Calculated properties

At the HSE level, Ca2PbGeCl8 [P2/m, no. 10] shows a computed direct band gap of 4.14 eV, a computed Eg (with SOC) of 3.76 eV and a computed smallest same-k valence-to-conduction gap with SOC of 3.76 eV.

According to GW (G₀W₀@r2SCAN), BaTe2F10 [C2/c, no. 15] has a computed direct band gap of 8.67 eV, a Z_VBM of 0.82, a quasiparticle renormalization factor Z at the CBM of 0.85, a computed Eg (with SOC) of 8.45 eV and a computed smallest same-k valence-to-conduction gap with SOC of 8.57 eV.

At the r2SCAN+U level, InRhPuO6 [P-31c, no. 163] shows a computed direct band gap of 0.80 eV and a computed Eg (with SOC) of 0.61 eV.

At the HSE level, RaCaCl4 [P2/c, no. 13] shows a computed direct band gap of 6.57 eV, a computed Eg (with SOC) of 6.53 eV and a computed smallest same-k valence-to-conduction gap with SOC of 6.53 eV.

At the HSE level, C7H3CdNO4 [P21/c, no. 14] shows a computed direct band gap of 4.53 eV and a computed Eg (with SOC) of 4.47 eV.

At the HSE level, Cs2Bi2PaS6 [C2/m, no. 12] shows a computed direct band gap of 2.10 eV.

At the r2SCAN+rVV10 level, TlCu2BrCl2 [P21/m, no. 11] shows a computed direct band gap of 2.16 eV and a computed Eg (with SOC) of 1.92 eV.

At the HSE level, C14H34N4O4 [P-1, no. 2] shows a computed direct band gap of 7.16 eV and a computed Eg (with SOC) of 7.12 eV.

At the HSE level, CaPb2UO6 [P21/c, no. 14] shows a computed direct band gap of 3.29 eV, a computed Eg (with SOC) of 3.03 eV and a computed smallest same-k valence-to-conduction gap with SOC of 3.08 eV.

At the HSE level, Cs4V2Se7 [C2/m, no. 12] shows a computed direct band gap of 1.45 eV and a computed Eg (with SOC) of 1.43 eV.

At the HSE level, YVCo2Sb2 [Pmn21, no. 31] shows a computed direct band gap of 1.34 eV, a computed Eg (with SOC) of 1.26 eV and a computed smallest same-k valence-to-conduction gap with SOC of 1.31 eV.

According to r²SCAN, WTc2Se4 [P1, no. 1] has a computed direct band gap of 1.08 eV and a computed Eg (with SOC) of 0.86 eV.

At the HSE level, CsAmS2 [R-3m, no. 166] shows a computed direct band gap of 2.09 eV.

At the HSE level, Zr2TiO6 [P42/mnm, no. 136] shows a computed direct band gap of 4.27 eV and a computed Eg (with SOC) of 4.20 eV.

At the HSE level, CsKHgS2 [Cmme, no. 67] shows a computed direct band gap of 3.23 eV, a computed Eg (with SOC) of 3.22 eV and a computed smallest same-k valence-to-conduction gap with SOC of 3.22 eV.

According to HSE, KAgAl2Cl8 [R-3] has a computed direct band gap of 5.50 eV and a computed Eg (with SOC) of 5.31 eV.

At the HSE level, Mn3(PO4)2 [P21/c] shows a computed direct band gap of 4.93 eV.

At the HSE level, Li2Fe2Mo3O12 [Pbcn, no. 60] shows a computed direct band gap of 2.70 eV.

According to HSE, C5H8LiNO4 [P1] has a computed direct band gap of 6.86 eV and a computed Eg (with SOC) of 6.84 eV.

According to HSE, IrAsP [P21/c, no. 14] has a computed direct band gap of 1.76 eV, a computed Eg (with SOC) of 1.30 eV and a computed smallest same-k valence-to-conduction gap with SOC of 1.73 eV.

At the HSE level, BaNiC2 [Amm2, no. 38] shows a computed direct band gap of 0.93 eV and a computed Eg (with SOC) of 0.79 eV.

At the r2SCAN+U level, Ba2Cu2PtO6 [Cm, no. 8] shows a computed direct band gap of 0.73 eV and a computed Eg (with SOC) of 0.57 eV.

At the HSE level, K3La2HoTe6 [C2/m, no. 12] (remark: 4f levels left out) shows a computed direct band gap of 2.58 eV, a computed Eg (with SOC) of 1.88 eV and a computed smallest same-k valence-to-conduction gap with SOC of 2.45 eV.

According to HSE, Ca3BiTe [Cmce] has a computed direct band gap of 0.75 eV, a computed Eg (with SOC) of 0.56 eV and a computed smallest same-k valence-to-conduction gap with SOC of 0.75 eV.